* Ru(acac)3 adsorbed on Al/Ru-terminated RuAl(110), acac: acetylacetonate: optB88-vdW//rev-vdW-DF2 (remark: the same calculation in rev-vdW-DF2 missed its lab check) adsorption energy (negative if bound) -4.01 eV, formation energy (against Ru(s), CH4(g), H2O(g) and H2(g)) 12.40 eV
* RuCp2 adsorbed on GaAs(110), with one OH on each top Ga and one H on each top As, coverage 0.74 per nm², intact: rev-vdW-DF2//r2SCAN+rVV10 (remark: not checked against measurements; the surface is metastable, as it has a lower form) adsorption energy (negative if bound) -0.56 eV
* H<sub>2</sub>* on CsCl-structured RuSi(110), Ru/Si-terminated, precovered with 8.2 Cl nm⁻², 0.97 nm² cell: optB88-vdW//rev-vdW-DF2 (remark: the same calculation in rev-vdW-DF2 missed its lab check on clean surfaces; the layer rearranges into a higher form than its reference, and a lower one may exist; the layer has a lower arrangement that the search missed; the search may have missed a lower arrangement of the layer) adsorption energy (negative if bound) -0.25 eV, change in adsorption energy from the clean surface (positive if weaker) 0.01 eV
* (CH<sub>3</sub>)<sub>3</sub>CNH<sub>2</sub>* on tmm-precovered Ru(0001) (2.9 tmm/nm²), 1.02 nm² cell, tmm: trimethylenemethane: r2SCAN+rVV10//rev-vdW-DF2 (remark: the same calculation in rev-vdW-DF2 missed its lab check on clean surfaces) adsorption energy (negative if bound) -0.44 eV
* CH<sub>3</sub> on Al/Ni-terminated NiAl(110) with 3.2 preadsorbed PF<sub>3</sub> per nm², 0.94 nm² cell: r2SCAN+rVV10//rev-vdW-DF2 (remark: the same calculation in rev-vdW-DF2 missed its lab check on clean surfaces) adsorption energy (negative if bound) -1.73 eV, change in adsorption energy from the clean surface (positive if weaker) -0.04 eV
* Si2H6 adsorbed on Si-terminated CoSi2(111) precovered with 2.7 Me-amd per nm², 1.49 nm² cell, Me-amd: N,N'-dimethylacetamidinate: RPBE//rev-vdW-DF2 (remark: the same calculation in rev-vdW-DF2 missed its lab check on clean surfaces; the layer has a lower arrangement that the search missed) adsorption energy (negative if bound) -0.15 eV
* SiH4 adsorbed on Si-terminated NbSi2(10-12) precovered with 16.9 Nb per nm², 1.53 nm² cell: RPBE//rev-vdW-DF2 (remark: the same calculation in rev-vdW-DF2 missed its lab check on clean surfaces; the surface itself rearranges; the layer rearranges into a lower form than its reference; an adsorbed state may be short-lived; it may split as it lands; the layer is metastable) adsorption energy (negative if bound) -1.81 eV
* BCl3 adsorbed on bare diamond(100), with symmetric dimers (2×1), coverage 0.99 per nm², intact: r2SCAN+rVV10 (remark: this method missed its lab check; a lower magnetic state wasn't used; at best metastable, as a reacted form is lower in r2SCAN+rVV10) adsorption energy (negative if bound) -0.42 eV
* O<sub>2</sub> adsorbed on the clean Ag(111) surface, coverage 0.87 per nm², intact: vdW-DF2 (remark: the same calculation in r2SCAN+rVV10 missed its lab check) adsorption energy (negative if bound) -0.31 eV
* Ti(CH3)2Cp2 adsorbed on Si-terminated C54-TiSi2(111) precovered with 5.5 I per nm², 1.82 nm² cell: optB88-vdW//rev-vdW-DF2 (remark: the same calculation in rev-vdW-DF2 missed its lab check on clean surfaces; the surface itself rearranges) adsorption energy (negative if bound) -0.77 eV, change in adsorption energy from the clean surface (positive if weaker) 0.03 eV
* CH<sub>3</sub> adsorbed on O-precovered Ir(111) with 9.7 O atoms per nm², 1.03 nm² cell: r2SCAN+rVV10//rev-vdW-DF2 (remark: the same calculation in rev-vdW-DF2 missed its lab check on clean surfaces; the layer rearranges into a higher form than its reference, and a lower one may exist; the search may have missed a lower arrangement of the layer) adsorption energy (negative if bound) -1.89 eV, change in adsorption energy from the clean surface (positive if weaker) 0.27 eV
* MoO<sub>2</sub>Cl<sub>2</sub> on the fully Si–OH terminated Si(111) surface, coverage 0.87 per nm², intact: rev-vdW-DF2//r2SCAN+rVV10 (remark: not checked against measurements; the gap nearly closes, so it's sensitive to the cell and method; an idealized termination; at best metastable, as a reacted form is lower in r2SCAN+rVV10) adsorption energy (negative if bound) -0.84 eV